one-shot HSE06 on r²SCAN+rVV10 orbitals and geometries gives a freestanding rutile-type SnO₂ (P42/mnm) nanosheet with (110) faces and a thickness of 6 cation layers (2×1 cell, bare, doped with 1 Ge for Sn per 43 Å² cell, dopants in the second cation layer) (remark: the same calculation in r2SCAN+rVV10 missed its lab check) a Ge segregation energy from the middle of the slab, negative values favourable of -0.038 eV per Ge.